In-Ga-O in the amorphous phase (In:Ga at. ratio 1:1), Ga atom (bonded to 5 O; 3.44 Å from the defect) at interstitial H (charge -1; as H on metal; nearest metals In at 1.8 Å, Ga at 2.1 Å, In at 2.3 Å, Ga at 3.3 Å and In at 3.4 Å); r2SCAN (remark: not checked against measurements; a learned potential made the glass; usually not the lowest form at this charge; without the cell's charged background, about 0.2 eV higher per unit of positive charge; with the core hole its sign may differ); initial-state Ga 1s binding-energy shift (relative to its element's mean in the defect-free film) -0.14 eV; initial-state Ga 1s binding-energy shift (relative to the same atom without the defect) -0.10 eV
Ga2O3 with an amorphous structure, Ga atom (bonded to 6 O; to 4 O without the defect; 3.55 Å from the defect) at an O vacancy holding one H (charge +1; as H on metal; the missing O was bonded to 3 Ga; nearest metals Ga at 1.7 Å, Ga at 1.8 Å, Ga at 2.4 Å, Ga at 3.0 Å and Ga at 3.1 Å); r2SCAN (remark: not checked against measurements; a learned potential made the glass; includes a lasting rearrangement of the glass; without the cell's charged background, about 0.2 eV higher per unit of positive charge; with the core hole its sign may differ); initial-state Ga 1s binding-energy shift (relative to its element's mean in the defect-free film) -0.38 eV; initial-state Ga 1s binding-energy shift (relative to the same atom without the defect) -0.05 eV
In-Ga-O in the amorphous phase (In:Ga at. ratio 3:1), Ga atom (neighbours O at 1.83, 1.87, 1.89, 1.89 and 2.21 Å; nearest metal In at 2.82 Å), quenched structure 4, no defects; r2SCAN (remark: not checked against measurements; a learned potential made the glass); initial-state Ga 1s binding-energy shift (relative to its element's mean in the defect-free film) 0.03 eV
low-density non-crystalline InGaZnO4 (mass density 5.53 g/cm³), Ga atom (bonded to 4 O; 3.50 Å from the defect) at an O vacancy holding one H (charge +1; as H on metal; the missing O was bonded to 1 In, 1 Ga and 2 Zn; nearest metals Ga at 1.9 Å, Zn at 2.0 Å, In at 2.3 Å, Zn at 2.6 Å and Ga at 3.5 Å); r2SCAN (remark: not checked against measurements; a learned potential made the glass; without the cell's charged background, about 0.2 eV higher per unit of positive charge; with the core hole its sign may differ); initial-state Ga 1s binding-energy shift (relative to its element's mean in the defect-free film) 0.45 eV; initial-state Ga 1s binding-energy shift (relative to the same atom without the defect) 0.24 eV
amorphous phase of In-Ga-Zn-O with 1:3:2 cation stoichiometry, Ga atom (bonded to 4 O; 3.71 Å from the defect) at interstitial H (charge +1; as a hydroxyl; nearest metals Ga at 2.4 Å, Zn at 2.5 Å, Ga at 2.9 Å, In at 3.0 Å and In at 3.0 Å); r2SCAN (remark: not checked against measurements; a learned potential made the glass; without the cell's charged background, about 0.2 eV higher per unit of positive charge; with the core hole its sign may differ); initial-state Ga 1s binding-energy shift (relative to its element's mean in the defect-free film) 0.36 eV; initial-state Ga 1s binding-energy shift (relative to the same atom without the defect) 0.14 eV
amorphous phase of In-Ga-Zn-O with 1:1:2 cation stoichiometry, Ga atom (bonded to 4 O; 2.21 Å from the defect) at interstitial H (charge -1; as H on metal; nearest metals Zn at 1.7 Å, Zn at 1.8 Å, Ga at 2.2 Å, Zn at 2.9 Å and Zn at 3.1 Å); r2SCAN (remark: not checked against measurements; a learned potential made the glass; usually not the lowest form at this charge; includes a lasting rearrangement of the glass; without the cell's charged background, about 0.2 eV higher per unit of positive charge; with the core hole its sign may differ); initial-state Ga 1s binding-energy shift (relative to its element's mean in the defect-free film) 0.22 eV; initial-state Ga 1s binding-energy shift (relative to the same atom without the defect) 0.31 eV
amorphous In-Ga-Zn oxide (In:Ga:Zn = 2:1:1), Ga atom (bonded to 4 O; 3.80 Å from the defect) at an O vacancy holding two H (charge +2; as one H on metal and a hydroxyl; the missing O was bonded to 3 In and 1 Zn; nearest metals Zn at 1.8 Å, In at 2.1 Å, In at 2.4 Å, In at 2.4 Å and Ga at 3.8 Å); r2SCAN (remark: not checked against measurements; a learned potential made the glass; without the cell's charged background, about 0.2 eV higher per unit of positive charge; with the core hole its sign may differ); initial-state Ga 1s binding-energy shift (relative to its element's mean in the defect-free film) 0.29 eV; initial-state Ga 1s binding-energy shift (relative to the same atom without the defect) 0.24 eV
amorphous In-Ga-Zn oxide (In:Ga:Zn = 4:2:3), Ga atom (bonded to 4 O; to 5 O without the defect; 2.40 Å from the defect) at an O vacancy (charge +2; the missing O was bonded to 1 In, 2 Ga and 1 Zn; nearest metals In at 2.2 Å, Ga at 2.2 Å, Ga at 2.4 Å, Zn at 3.1 Å and Ga at 3.2 Å); r2SCAN (remark: not checked against measurements; a learned potential made the glass; the structure isn't a minimum in HSE06; without the cell's charged background, about 0.2 eV higher per unit of positive charge; with the core hole its sign may differ); initial-state Ga 1s binding-energy shift (relative to its element's mean in the defect-free film) 0.38 eV; initial-state Ga 1s binding-energy shift (relative to the same atom without the defect) 0.18 eV
amorphous phase of In-Ga-Zn-O with 1:1:4 cation stoichiometry, Ga atom (bonded to 4 O; 3.86 Å from the defect) at an O vacancy (charge +2; the missing O was bonded to 1 In and 3 Zn; nearest metals Zn at 1.9 Å, Zn at 2.1 Å, In at 2.2 Å, Zn at 2.5 Å and Zn at 3.6 Å); r2SCAN (remark: not checked against measurements; a learned potential made the glass; without the cell's charged background, about 0.2 eV higher per unit of positive charge; with the core hole its sign may differ); initial-state Ga 1s binding-energy shift (relative to its element's mean in the defect-free film) 0.15 eV; initial-state Ga 1s binding-energy shift (relative to the same atom without the defect) 0.08 eV
Ga-Zn-O in the amorphous phase (Ga:Zn at. ratio 1:2), Ga atom (bonded to 4 O; to 5 O without the defect; 2.75 Å from the defect) at interstitial H (charge -1; as a hydroxyl; nearest metals Ga at 2.3 Å, Zn at 2.4 Å, Ga at 2.7 Å, Ga at 2.8 Å and Zn at 2.9 Å); r2SCAN (remark: not checked against measurements; a learned potential made the glass; metals trap two of the electrons, and in HSE06 such forms are almost never as stable as charge +1; without the cell's charged background, about 0.2 eV higher per unit of positive charge; with the core hole its sign may differ); initial-state Ga 1s binding-energy shift (relative to its element's mean in the defect-free film) 0.25 eV; initial-state Ga 1s binding-energy shift (relative to the same atom without the defect) 0.10 eV
amorphous phase of In-Ga-Zn-O with 3:1:2 cation stoichiometry, Ga atom (bonded to 4 O; 2.77 Å from the defect) at an O vacancy holding two H (charge 0; as two H on metals; the missing O was bonded to 2 In and 1 Ga; nearest metals In at 1.8 Å, Ga at 2.1 Å, In at 2.4 Å, Ga at 3.1 Å and Zn at 3.4 Å); r2SCAN (remark: not checked against measurements; a learned potential made the glass; includes a lasting rearrangement of the glass; with the core hole its sign may differ); initial-state Ga 1s binding-energy shift (relative to its element's mean in the defect-free film) -0.22 eV; initial-state Ga 1s binding-energy shift (relative to the same atom without the defect) -0.04 eV
Ga-Zn-O in the amorphous phase (Ga:Zn at. ratio 1:5), Ga atom (bonded to 4 O; 3.85 Å from the defect) at an O vacancy (charge +2; the missing O was bonded to 1 Ga and 2 Zn; nearest metals Zn at 2.3 Å, Zn at 2.6 Å, Zn at 2.7 Å, Zn at 2.7 Å and Ga at 3.1 Å); r2SCAN (remark: not checked against measurements; a learned potential made the glass; includes a lasting rearrangement of the glass; without the cell's charged background, about 0.2 eV higher per unit of positive charge; with the core hole its sign may differ); initial-state Ga 1s binding-energy shift (relative to its element's mean in the defect-free film) -0.46 eV; initial-state Ga 1s binding-energy shift (relative to the same atom without the defect) -0.03 eV